Calculated properties

PBEsol gives MgZn3Ge4As8 (P1) (remark: without LO-TO splitting) a top optical phonon of 310 cm⁻¹.
MACE-MPA-0 (machine-learned potential) predicts that tetragonal Y$_3$HfZn$_4$ (#123) (remark: without LO-TO splitting) has a top optical phonon of 133 cm⁻¹.
r2SCAN predicts that monoclinic GeBiF$_5$ (#15) (lattice fixed to that of SnBiF$_5$) (remark: doubtful: it relaxed to a cell whose proportions differ from the given one's by over 8%; without LO-TO splitting) has a top optical phonon of 498 cm⁻¹.
r2SCAN predicts that cubic Pt$_4$InGa$_3$Ge$_4$ (#215) (remark: without LO-TO splitting) has a top optical phonon of 205 cm⁻¹.
PBEsol predicts that triclinic NaAgHgGeSSe$_3$ (#1) (remark: without LO-TO splitting) has a top optical phonon of 357 cm⁻¹.
r2SCAN+D3(BJ) gives rhombohedral Zr$_3$S$_2$Se$_4$ (#146) (remark: without LO-TO splitting) a top optical phonon of 306 cm⁻¹.
SG4 predicts that monoclinic In$_3$GaP$_2$Sb$_2$ (#8) (under 1 GPa pressure) (remark: without LO-TO splitting) has a top optical phonon of 325 cm⁻¹.
PET-MAD-S 1.6 (machine-learned potential) gives Mg5Si (P-62m) (remark: without LO-TO splitting) a top optical phonon of 275 cm⁻¹.